In₂Sc₂P₃F₃ [C2] was studied in BEEF-vdW, where its hole conductivity effective mass (directional harmonic mean) equals 1.410 mₑ. Within SevenNet-l3i5 (machine-learned potential), Ca₂Ni₃ intermetallic [P-3m1] is found to have a min. optical phonon freq. at Γ (imag. as negative) of 75.47 cm⁻¹. PN9 [R-3] was studied in r2SCAN+D3(BJ), where its atomic volume equals 14.8 Å^3/atom. C₄H₁₀N₄Se₂ [P-1] (at 4 GPa) was studied in RS-DDH, where its calculated lowest direct band-gap energy E_dir equals 4.738 eV.